First-principles data

formula	space group	method	formation enthalpy [eV atom⁻¹]	experiment
WNbTe4	#8	rev-vdW-DF2	-0.24	-
InPd4Cu	#65	r2SCAN	-0.34	-
Sn2Ge3Se5	Immm	MS-B86bl	-0.20	-
ZrIn2Se3	#11	r2SCAN+rVV10	-0.96	-
Li2CuPS4	I-42m	r2SCAN	-0.84	-
cubic perovskite MoBaO3	-	r2SCAN	-2.66	formation enthalpy = -289 kcal/mol (298 K)
Hg4SSe2Te	R3m	PET-MAD-S 1.6 (machine-learned potential)	-0.22	-
In9PdNi5	#157	r2SCAN	-0.27	-
TaSn3S7Te	P3m1	r2SCAN+D3(BJ)	-0.43	-
Mg2Si2SbPAs2	#5	PBEsol	-0.24	-
magnesium hafnate	#148	MACE-MPA-0 (machine-learned potential)	-3.33	-
Co7Ir	I4/mmm	PBEsol	0.14	-